Simulation summary

| Compound | Space group | Theory | Result |
|---|---|---|---|
| Ti2MoGe2 | P4/mbm | DFT-r2SCAN | resistivity times mean free path along worst axis 33.1 ×10⁻¹⁶ Ω m² |
| La2Rh2Cu | Immm | DFT-r2SCAN | resistivity times mean free path along worst axis 23.6 ×10⁻¹⁶ Ω m² |
| LaRh2Ir | R-3m | DFT-r2SCAN | resistivity times mean free path along worst axis 16.8 ×10⁻¹⁶ Ω m² |
| TiTa2Si6 | C222 | DFT-r2SCAN | resistivity times mean free path along worst axis 24.6 ×10⁻¹⁶ Ω m² |
| TiVGa2 | P4/mmm | DFT-r2SCAN | resistivity times mean free path along worst axis 16.6 ×10⁻¹⁶ Ω m² |
| La2PdCu3Zn4 | P-4m2 | DFT-r2SCAN | resistivity times mean free path along worst axis 26.0 ×10⁻¹⁶ Ω m² |
| LaCoPdAs2 | P4/nmm | DFT-r2SCAN | resistivity times mean free path along worst axis 36.2 ×10⁻¹⁶ Ω m² |
| HfZrS | P3m1 | DFT-r2SCAN | resistivity times mean free path along worst axis 34.4 ×10⁻¹⁶ Ω m² |
| TiP4 | C2/c | DFT-r2SCAN | resistivity times mean free path along worst axis 80.3 ×10⁻¹⁶ Ω m² |
| Sc6Ni2Pd | Immm | DFT-r2SCAN | resistivity times mean free path along worst axis 39.7 ×10⁻¹⁶ Ω m² |
| Sr4In3Ge | Pmm2 | DFT-r2SCAN | resistivity times mean free path along worst axis 421 ×10⁻¹⁶ Ω m² |
| NbV5Fe6 | Cmmm | DFT-r2SCAN | resistivity times mean free path along worst axis 10.7 ×10⁻¹⁶ Ω m²; spin polarisation of current 28 % |
| ZnGa2 | I4/mmm | DFT-r2SCAN | resistivity times mean free path along worst axis 5.84 ×10⁻¹⁶ Ω m² |
| IrZn6 | Cmmm | DFT-r2SCAN | resistivity times mean free path along worst axis 17.7 ×10⁻¹⁶ Ω m² |
| Co6CuP4 | P-6m2 | DFT-r2SCAN | resistivity times mean free path along worst axis 44.7 ×10⁻¹⁶ Ω m² |
| MnPdAs | P21/m | DFT-r2SCAN | resistivity times mean free path along worst axis 39.0 ×10⁻¹⁶ Ω m² |
| BaLaAu10 | Pmmm | DFT-r2SCAN | resistivity times mean free path along worst axis 23.4 ×10⁻¹⁶ Ω m² |
| Ca3Pt2As3 | Cmcm | DFT-r2SCAN | resistivity times mean free path along worst axis 164 ×10⁻¹⁶ Ω m² |
| Y6IrGe2 | P-62m | DFT-r2SCAN | resistivity times mean free path along worst axis 45.4 ×10⁻¹⁶ Ω m²; spin polarisation of current 37 % |
| Pd8AuBi2 | C2/m | DFT-r2SCAN | resistivity times mean free path along worst axis 22.8 ×10⁻¹⁶ Ω m² |
| La3Zn2In | Cmmm | DFT-r2SCAN | resistivity times mean free path along worst axis 23.9 ×10⁻¹⁶ Ω m² |
| Sr2Pd3Sn5 | Ibam | DFT-r2SCAN | resistivity times mean free path along worst axis 27.4 ×10⁻¹⁶ Ω m² |
| ScNbGe | P4/nmm | DFT-r2SCAN | resistivity times mean free path along worst axis 26.9 ×10⁻¹⁶ Ω m²; spin polarisation of current 19 % |
| NiIr4 | R-3m | DFT-r2SCAN | resistivity times mean free path along worst axis 5.92 ×10⁻¹⁶ Ω m²; spin polarisation of current 1 % |
| Ta3Cr8Al | P3m1 | DFT-r2SCAN | resistivity times mean free path along worst axis 22.9 ×10⁻¹⁶ Ω m² |
| NbVNi | Amm2 | DFT-r2SCAN | resistivity times mean free path along worst axis 24.9 ×10⁻¹⁶ Ω m² |
| LaRh2Ge | Cmcm | DFT-r2SCAN | resistivity times mean free path along worst axis 32.7 ×10⁻¹⁶ Ω m² |
| Y4PtTeSe2 | P2/m | r2SCAN+rVV10 | resistivity times mean free path along worst axis 33.3 ×10⁻¹⁶ Ω m² |
| Ba3Pt2Ga2 | Immm | DFT-r2SCAN | resistivity times mean free path along worst axis 50.9 ×10⁻¹⁶ Ω m² |
| BaAg2Sn2 | I4/mmm | DFT-r2SCAN | resistivity times mean free path along worst axis 25.9 ×10⁻¹⁶ Ω m² |
| SrMg2Pd3 | P6/mmm | DFT-r2SCAN | resistivity times mean free path along worst axis 22.2 ×10⁻¹⁶ Ω m² |
| Zr6RuZn | I4/mmm | DFT-r2SCAN | resistivity times mean free path along worst axis 27.3 ×10⁻¹⁶ Ω m² |